First-principles data

Task: estimate the PBEsol result for In substituting for Si (site 3 of 5) in Ge2Si5C in P3m1 (1 in 20).
Answer: density of states within about 0.4 eV of the Fermi level 0.141 states/eV per atom

Q: What does MS-B86bl give for Ca2RhZn3 in R-3m?
A: The density of states within about 0.4 eV of the Fermi level is 0.573 states/eV per atom.

Q: What does HISS give for MgRu2Ge2 in I4/mmm, #139?
A: The density of states within about 0.4 eV of the Fermi level is 0.173 states/eV per atom.

Q: What does PBEsol give for Hf5Ge3 in P63/mcm, #193?
A: The density of states within about 0.4 eV of the Fermi level is 0.492 states/eV per atom.

Task: estimate the r2SCAN result for MoCu3Se4 in P-43m, #215.
Answer: density of states within about 0.4 eV of the Fermi level 0.724 states/eV per atom

Task: estimate the r2SCAN+SOC result for a neutral Sb-on-Al antisite (SbAl) in Ti10Al3Sb3 in P-62m, #189 (32-atom cell).
Answer: density of states within about 0.4 eV of the Fermi level 0.792 states/eV per atom

Task: estimate the r2SCAN result for a neutral C vacancy (site 2 of 2) in Hf7C3 in R-3m (30-atom cell).
Answer: density of states within about 0.4 eV of the Fermi level 0.596 states/eV per atom

Task: estimate the r2SCAN result for Ta5Si in Cmmm, #65.
Answer: density of states within about 0.4 eV of the Fermi level 0.732 states/eV per atom

Task: estimate the LDA result for a Ta-for-W substitution (TaW) (next to 6 Mo and 2 W) in W2Mo in C2/m, #12 (1 in 16).
Answer: density of states within about 0.4 eV of the Fermi level 0.515 states/eV per atom

Task: estimate the PBEsol result for a Ni-for-vanadium substitution (Ni_V) (12-fold site) in V3B2 in P4/mbm, #127 (8.33% Ni).
Answer: density of states within about 0.4 eV of the Fermi level 0.505 states/eV per atom

Q: What does N12 give for Mn3PtN in P-4m2, #115?
A: The density of states within about 0.4 eV of the Fermi level is 0.904 states/eV per atom and the largest spin moment on one atom is 3.081 μB.

Task: estimate the r2SCAN+rVV10+SOC result for a Cd-for-Ga substitution (CdGa) in Y2Rh3GaGe4 in P-4m2, #115 (1 in 4).
Answer: density of states within about 0.4 eV of the Fermi level 0.442 states/eV per atom

Task: estimate the r2SCAN result for a Co-for-Ni substitution (CoNi) (site 1 of 2) in BaNi4O8 in R-3m, #166 (6.25% Co).
Answer: density of states within about 0.4 eV of the Fermi level 0.463 states/eV per atom, spin polarisation near the Fermi level 87.43 %, net spin moment of the cell 7 μB and largest spin moment on one atom 1.063 μB

Task: estimate the HSE06 result for Ca5Zn2Al in Fmmm, #69.
Answer: density of states within about 0.4 eV of the Fermi level 0.601 states/eV per atom

Task: estimate the LDA result for a La-for-Ta substitution (LaTa) (site 1 of 2) in 1T'-tantalum(IV) telluride (1 in 9).
Answer: density of states within about 0.4 eV of the Fermi level 0.537 states/eV per atom

Task: estimate the r2SCAN result for La substituting for Mo in WC-type MoN in P-6m2 (25% La).
Answer: density of states within about 0.4 eV of the Fermi level 0.341 states/eV per atom

Task: estimate the LDA result for a neutral Ga-on-Pd antisite (GaPd) in PdGa5 in I4/mcm, #140 (24-atom cell) (remark: doubtful).
Answer: density of states within about 0.4 eV of the Fermi level 0.288 states/eV per atom

Q: What does mBEEF give for TaNbCoSi2 in Imm2, #44?
A: The density of states within about 0.4 eV of the Fermi level is 0.556 states/eV per atom and the energy of mixing from Nb2CoSi2 and Ta2CoSi2 in the Immm structure is -1.108 meV/atom.

Task: estimate the r2SCAN+SOC result for TiNb3C2N2 in I4/mmm, #139.
Answer: density of states within about 0.4 eV of the Fermi level 0.406 states/eV per atom

Q: What does HSE06 give for Ta3W4N7 in P-6m2, #187?
A: The density of states within about 0.4 eV of the Fermi level is 0.349 states/eV per atom, the shear modulus (Hill average) is 219.0 GPa, the Young's modulus (Hill average) is 555.0 GPa, the elastic constant C11 is 703.5 GPa, the elastic constant C12 is 188.5 GPa and the elastic constant C13 is 252.0 GPa.

Q: What does HSE03 give for neutral B in an interstitial position (B_i) in Y6BiSe5 in C2/m, #12 (36-atom cell)?
A: The density of states within about 0.4 eV of the Fermi level is 0.377 states/eV per atom.

Q: What does r2SCAN give for a neutral Zr monovacancy (VZr) in ZrCuSi2 in P4/nmm, #129 (32-atom cell)?
A: The density of states within about 0.4 eV of the Fermi level is 0.366 states/eV per atom.

Task: estimate the PBEsol result for La4SbTe2S in P2/m.
Answer: density of states within about 0.4 eV of the Fermi level 0.524 states/eV per atom

Task: estimate the r2SCAN+D3(BJ) result for neutral H in an interstitial position (H_i) in ZnNbF6 in P312, #149 (24-atom cell).
Answer: density of states within about 0.4 eV of the Fermi level 0.745 states/eV per atom